[r2SCAN] Sr2Ag3Zn [Fmmm], Hf substituting for Sr (next to 8 Ag and 4 Zn), 1 in 12: DOS within ~0.4 eV of E_F = 0.548 states/eV per atom